Simulation summary

r2SCAN meta-GGA gives the CsCl-type NiAl(110) / 6.9 Cl atoms per nm² / CsCl-type NiAl(110) junction (listed from the bottom up, close-packed rows parallel) (remark: an idealized interface) a mean Bader charge of the interlayer's Cl atoms of -0.76 e, a smallest distance between an chlorine atom and any aluminum atom of 2.30 angstrom and a smallest distance between an chlorine atom and any nickel atom of 2.36 angstrom.

r2SCAN meta-GGA gives the fcc Ir(111) / 6.9 Cl atoms per nm² / fcc Ir(111) junction (listed from the bottom up, close-packed rows parallel, the two leads aligned) (remark: an idealized interface) a mean Bader charge of the interlayer's Cl atoms of -0.38 e and a smallest distance between an chlorine atom and any iridium atom of 2.40 angstrom.